DFT results

We ran r2SCAN ΔSCF on r2SCAN+rVV10 geometries on a surface N atom (bonded to H and 3 Ti, and to Hf of the adsorbate; 0.1 Å above the adsorbate-free surface's top heavy atom; one of 2 alike) beside the adsorbed product of the step N-H* + Hf(NMe2)4 → N-Hf(NMe2)3* + HNMe2 on TiN(111) with a complete NH monolayer at the would-be N positions (adsorbate coverage of 1.08 per nm²) (remark: its lab check passed, but had no case like this; an idealized termination; the product may have lower forms) and found that its E$_B$(N 1s) (E$_F$ = 0, calibrated to one experimental line) is 396.92 eV, its nitrogen 1s core-electron binding energy shift (ΔCEBE) from the same level in the substrate is -0.30 eV, its initial-state contribution to the N 1s core-level shift relative to the substrate peak is -0.81 eV and its final-state component of the N 1s CLS (referenced to the substrate line) is 0.51 eV.
We ran r2SCAN ΔSCF on r2SCAN+rVV10 geometries on an N atom (in C2CoNO3; bonded to O and Co, and to Ru of the surface) of reacted Co(CO)3(NO) (split into C2CoNO3 (on Al and Ru) and CO (on Ru)) on clean (110) surface of RuAl (adsorbate coverage of 1.00 per nm²) (remark: its lab check passed, but had no case like this; other products may be lower) and found that its E$_B$(N 1s) (E$_F$ = 0, calibrated to one experimental line) is 399.97 eV.
We ran r2SCAN ΔSCF on r2SCAN+rVV10 geometries on a surface N atom (bonded to 2 H and Al, and to Al of the adsorbate; accepting an H bond from N, donating 2 H bonds to N; 0.1 Å above the adsorbate-free surface's top heavy atom) beside intact adsorbed AlMe2Cl on AlN(0001) with its top Al layer fully capped by NH$_2$ and NH$_3$ in a 3:1 ratio (adsorbate coverage of 1.00 per nm²) (remark: its lab check passed, but had no case like this; the slab has an unscreened polarization field; the slab's own field lowers the top's lines by roughly 0.55 eV against the substrate's) and found that its N 1s binding energy (referenced to the vacuum level of the adsorbate-free surface, calibrated to one measured line) is 402.06 eV, its nitrogen 1s core-electron binding energy shift (ΔCEBE) from the same level in the substrate is 1.36 eV and its initial-state contribution to the N 1s core-level shift relative to the substrate peak is 0.70 eV.
We ran PBEsol ΔSCF on r2SCAN+rVV10 geometries on an N atom (bonded to H and 2 C) of gaseous diisopropylamine (HNiPr2) (isolated molecule) and found that its N 1s XPS binding energy on the vacuum scale with single-line experimental calibration is 404.23 eV and its N 1s core-level shift with respect to N bound to 3 H atoms in gaseous NH$_3$ is -1.29 eV.
We ran PBEsol ΔSCF on r2SCAN+rVV10 geometries on an N atom (bonded to 2 C and Ti; one of 3 alike) of intact adsorbed Ti(NMe2)4 on amorphous Si3N4 with 4.3 NH2 and 4.3 NH per nm² (coverage 0.86 per nm²) (remark: its lab check passed, but had no case like this; one small patch, and a learned potential made the glass; the surface is metastable, as it has a lower form; partly dissociated, with a bond stretched by over 18%; a bond of the surface opens) and found that its N 1s binding energy (referenced to the vacuum level of the adsorbate-free surface, calibrated to one measured line) is 402.49 eV and its nitrogen 1s core-electron binding energy shift (ΔCEBE) from the same level in the substrate is 1.32 eV.
We ran PBEsol ΔSCF on r2SCAN geometries on an N atom (bonded to 6 Ti at 2.09 to 2.13 Å; 3.0 Å from the defect's centre; 2.1 Å into the electrode from the electrode's outer plane against the amorphous HfO2) at O on N's site (4.2 Å into the electrode from the electrode's outer plane against the amorphous HfO2) in a stack of TiN(001)/a-HfO$_2$/a-SiO$_2$/TiN(001) with 1.7 nm⁻² of excess O (remark: atoms' shifts narrowly missed their lab check; one small model of the interface) and found that its E$_B$(N 1s) relative to E$_F$, calibrated to one measured peak is 397.54 eV, its shift in the nitrogen 1s binding energy from its average in the interior of the electrode in the structure without the defect is 0.14 eV, its initial-state part of ΔE$_B$(N 1s) w.r.t. the mean E$_B$ of interior electrode sites with the defect absent is 0.09 eV and its contribution of final-state effects to the nitrogen 1s XPS shift from the mean peak position inside the electrode of the defect-free system is 0.05 eV.
When an N atom (in C6H18N3Si; bonded to 2 C and Si, and to Co of the surface; one of 2 alike) of reacted SiH(NMe2)3 (split into C6H18N3Si (on Co) and H (on Co)) on clean Co(0001) (adsorbate coverage of 1.19 per nm²) is calculated with RPBE ΔSCF on r2SCAN+rVV10 geometries (remark: its lab check passed, but had no case like this; other products may be lower), the E$_B$(N 1s) (E$_F$ = 0, calibrated to one experimental line) is 398.78 eV.
We ran HSE06 ΔSCF on r2SCAN+rVV10 geometries on an N atom (bonded to 2 C and Mo; accepting an H bond from O; one of 2 alike) of intact adsorbed Mo(NMe2)4 on amorphous Al$_2$O$_3$ surface with OH at an areal density of 7.2 nm⁻² (adsorbate coverage of 0.90 per nm²) (remark: its lab check passed, but had no case like this; one small patch, and a learned potential made the glass; the surface is metastable, as it has a lower form; at best metastable, as a reacted form is lower) and found that its N 1s binding energy (referenced to the vacuum level of the adsorbate-free surface, calibrated to one measured line) is 403.42 eV.
We ran r2SCAN ΔSCF on r2SCAN+rVV10 geometries on an N atom (in C9H17N2Zr; bonded to 2 C and Zr; accepting an H bond from O; one of 2 alike) of the adsorbed product of the step O-H* + ZrCp(NMe2)3 → O-Zr(C5H5)(NMe2)2* + HNMe2 on hydroxylated α-cristobalite SiO$_2$(101) (single silanols, 4.9 OH/nm²) (adsorbate coverage of 0.61 per nm²) (remark: its lab check passed, but had no case like this; the product may have lower forms) and found that its N 1s binding energy (referenced to the vacuum level of the adsorbate-free surface, calibrated to one measured line) is 403.48 eV.
When an N atom (in a molecule with no bond to the surface; bonded to 2 H and C; accepting an H bond from O, donating an H bond to O) of intact adsorbed aniline on (2×1)-reconstructed Si(100) surface with one Si–OH and one Si–H per dimer, all Si–OH on the same side of the row (adsorbate coverage of 0.85 per nm²) is calculated with r2SCAN ΔSCF on r2SCAN+rVV10 geometries, the N 1s binding energy (referenced to the vacuum level of the adsorbate-free surface, calibrated to one measured line) is 404.35 eV.
We ran PBEsol ΔSCF on r2SCAN geometries on an N atom (bonded to 6 Ti at 2.14 to 2.19 Å; 3.5 Å into the electrode from the electrode's outer plane that the polarization points towards) in a stack of orthorhombic Hf0.5Zr0.5O2 between TiN(111) electrodes with 5.6 more O per nm² (remark: atoms' shifts narrowly missed their lab check; one small model of the interface; the oxide has a head-to-head domain wall) and found that its E$_B$(N 1s) relative to E$_F$, calibrated to one measured peak is 397.25 eV, its relative N 1s binding energy (mean line inside the electrode set to zero) is 0.01 eV, its initial-state N 1s binding-energy shift with respect to the average line position in the electrode interior is 0.01 eV and its final-state relaxation contribution to the N 1s binding-energy shift with respect to the average line inside the electrode is 0.00 eV.
When an N atom (in N2; bonded to N) of reacted N2O (split into N2 (on Ir) and O (on Ir)) on bare Ir(111) (coverage 0.98 per nm²) is calculated with PBEsol ΔSCF on r2SCAN+rVV10 geometries (remark: other products may be lower), the E$_B$(N 1s) (E$_F$ = 0, calibrated to one experimental line) is 398.93 eV.
When an N atom (in C6H16NSi; bonded to 2 C and Si) of reacted SiH3(NiPr2) (split into C6H16NSi (on Mo) and H (on Mo)) on clean Mo(110) (adsorbate coverage of 0.89 per nm²) is calculated with r2SCAN ΔSCF on r2SCAN+rVV10 geometries (remark: its lab check passed, but had no case like this; other products may be lower), the E$_B$(N 1s) (E$_F$ = 0, calibrated to one experimental line) is 397.94 eV.
We ran PBEsol ΔSCF on r2SCAN+rVV10 geometries on an N atom (bonded to 3 F, and to Ru of the surface) of intact adsorbed NF3 on Ru(0001), with a quarter layer of O in hcp hollows (2×2) (coverage 0.99 per nm²) (remark: its lab check passed, but had no case like this; at best metastable, as a reacted form is lower) and found that its E$_B$(N 1s) (E$_F$ = 0, calibrated to one experimental line) is 405.00 eV.
When an N atom (bonded to 2 H, and to Si of the surface) of intact adsorbed NH2 on pristine (010) facet of Pnma NiSi (smallest lattice constant b) (adsorbate coverage of 0.89 per nm²) is calculated with RPBE ΔSCF on r2SCAN+rVV10 geometries (remark: its lab check passed, but had no case like this; the thin slab distorts; the surface is metastable, as it has a lower form), the E$_B$(N 1s) (E$_F$ = 0, calibrated to one experimental line) is 397.91 eV.
When an N atom (bonded to N and C) of gaseous 1,3-diisopropyltriazene (Htriaz) (isolated gas-phase molecule) is calculated with PBEsol ΔSCF on r2SCAN+rVV10 geometries, the N 1s XPS binding energy on the vacuum scale with single-line experimental calibration is 404.48 eV and the N 1s core-level shift with respect to N bound to 3 H atoms in gaseous NH$_3$ is -1.04 eV.
We ran PBEsol ΔSCF on r2SCAN+rVV10 geometries on an N atom (in C2H7N, which has no bond to the surface; bonded to H and 2 C) of reacted Hf(NMe2)4 (split into C6H18HfN3 (on Hf and O) and C2H7N (with H from the slab, with no bond to the surface)) on hydroxylated monoclinic HfO2(-111), with 2.3 terminal OH and 2.3 bridging OH per nm² (coverage 0.76 per nm²) (remark: its lab check passed, but had no case like this; other products may be lower) and found that its N 1s binding energy (referenced to the vacuum level of the adsorbate-free surface, calibrated to one measured line) is 404.14 eV.
We ran PBEsol ΔSCF on r2SCAN+rVV10 geometries on an N atom (bonded to 2 C and Hf; one of 2 alike) of intact adsorbed Hf(NMe2)4 on clean (110) surface of NiAl (adsorbate coverage of 1.08 per nm²) (remark: its lab check passed, but had no case like this; the hole is probably overscreened in this small cell) and found that its E$_B$(N 1s) (E$_F$ = 0, calibrated to one experimental line) is 398.30 eV.
When an N atom (in C2H6N; bonded to 2 C, and to 2 W of the surface) of the adsorbed product of the step SiMe3(NMe2) → SiMe3* + NMe2* on clean W(110) (adsorbate coverage of 0.88 per nm²) is calculated with PBEsol ΔSCF on r2SCAN+rVV10 geometries (remark: its lab check passed, but had no case like this; the product may have lower forms), the E$_B$(N 1s) (E$_F$ = 0, calibrated to one experimental line) is 398.83 eV.
When an N atom (bonded to 2 H and C, and to Cu of the surface) of intact adsorbed BuNH2 on clean Cu(111) (adsorbate coverage of 1.14 per nm²) is calculated with PBEsol ΔSCF on r2SCAN+rVV10 geometries (remark: its lab check passed, but had no case like this), the E$_B$(N 1s) (E$_F$ = 0, calibrated to one experimental line) is 399.74 eV.
When an N atom (bonded to 2 C and Hf, and to Si of the surface; one of 3 alike) of intact adsorbed HfCp(NMe2)3 on uncovered (111) face of CoSi$_2$ with a terminal silicon–cobalt–silicon trilayer (adsorbate coverage of 0.91 per nm²) is calculated with RPBE ΔSCF on r2SCAN+rVV10 geometries (remark: its lab check passed, but had no case like this), the E$_B$(N 1s) (E$_F$ = 0, calibrated to one experimental line) is 399.12 eV.
When a surface N atom (bonded to 5 Ta, and to Hf of the adsorbate; 0.5 Å below the adsorbate-free surface's top heavy atom) beside intact adsorbed HfCl4 on distorted, bare (100) slab of cubic TaN (adsorbate coverage of 0.65 per nm²) is calculated with RPBE ΔSCF on r2SCAN+rVV10 geometries (remark: its lab check passed, but had no case like this; the thin slab distorts; the surface is metastable, as it has a lower form; the slab is probably too thin, so it may be 0.4 eV off), the E$_B$(N 1s) (E$_F$ = 0, calibrated to one experimental line) is 398.36 eV and the nitrogen 1s core-electron binding energy shift (ΔCEBE) from the same level in the substrate is -0.09 eV.
When an N atom (bonded to 2 C and Mo; one of 4 alike) of gaseous tetrakis(dimethylamido)molybdenum (Mo(NMe2)4) (isolated gas-phase molecule) is calculated with PBEsol ΔSCF on r2SCAN+rVV10 geometries (remark: its lab check passed, but lacked some of these elements), the N 1s XPS binding energy on the vacuum scale with single-line experimental calibration is 403.26 eV and the N 1s core-level shift with respect to N bound to 3 H atoms in gaseous NH$_3$ is -2.26 eV.